DFT results

formula; symmetry; functional; Ti 3d partial density of states at the Fermi level per eV per Ti atom; Ta 5d partial density of states at the Fermi level per eV per Ta atom; Nb 4d partial density of states at the Fermi level per eV per Nb atom
TiTa2Nb3; C2/m; r²SCAN; 1.72; 1.22; 1.16